First-principles data

When MgSiO3 post-perovskite (Cmcm) is calculated with mBJ, the calculated maximum gap around the Fermi energy is 6.923 eV and the calculated gap between the highest occupied and lowest unoccupied levels is 6.923 eV. As measured, MgSiO3 (enstatite, Pbca) has a band gap of 8.8 eV (300 K, normal-incidence specular reflectance).
We ran SCAN+rVV10 on a neutral tellurium monovacancy in michenerite (PdBiTe) (24 atoms per supercell, pure elements as reference) (remark: doubtful: it includes the strain energy of another functional's geometry) and found that its E_form is 2.20 eV.
We ran PET-OMAD-S (machine-learned potential) on a neutral platinum monovacancy (site 2 of 3) in tetragonal La₂Pt₄ZnGa₃ (P-4m2, No. 115) (30 atoms per supercell, pure elements as reference) and found that its E_form is 1.82 eV.
When a neutral Cd vacancy (site 3 of 4) in Cd2SSe (Cm) (32-atom cell) is calculated with DFT (r2SCAN), the average nearest-neighbor outward relaxation at the defect site is -0.121 Å and the maximum host-atom displacement Δr_max is 0.280 Å.